Computed values

1. Mg3ZnO4 (P-43m): DFT (r2SCAN) number of 3d electrons per zinc atom in filled states 10, occupied Zn 3d band center relative to the valence band maximum -3.81 eV, number of 2p electrons per oxygen atom in filled states 5.5, occupied O 2p band center relative to the valence band maximum -1.57 eV